Cs6Cl5 in No. 12 by r2SCAN+rVV10 → number of electrons outside the atoms per formula unit 0.39
FeLaSi2 in No. 63 by DFT (r2SCAN) → shear modulus μ 68.6 GPa, modulus of elasticity 166 GPa, Poisson coefficient 0.21, ρ 5.60 g cm⁻³, bulk modulus 96.1 GPa, elastic anisotropy index Aᵁ 0.19
V2PdTe6 in No. 12 by r2SCAN+rVV10 → average partial charge on palladium by Bader partitioning -0.17 e, average partial charge on vanadium by Bader partitioning 1.11 e, average partial charge on tellurium by Bader partitioning -0.34 e
LiK2BP2O8 in No. 14 by DFT (r2SCAN) → average atomic basin volume of potassium from Bader analysis 19.7 Å^3, average atomic basin volume of lithium from Bader analysis 3.1 Å^3, average atomic basin volume of boron from Bader analysis 1.1 Å^3, average atomic basin volume of phosphorus from Bader analysis 2.8 Å^3, average atomic basin volume of oxygen from Bader analysis 16.2 Å^3